Compound, Space group, Theory, Remark, Heat of formation [eV/atom]
Hf2Co2Cu, P4/mbm, HSE06, doubtful: it relaxed to a cell whose proportions differ from the given one's by over 8%, 0.00
C2Cl4N3Bi, Cmcm, LDA, -, -0.07
La2NiZnO6, C2/m, vdW-DF-cx, -, -2.64
CoMn2Cr, Fm-3m, WC, doubtful: it includes the strain energy of another functional's geometry, 0.12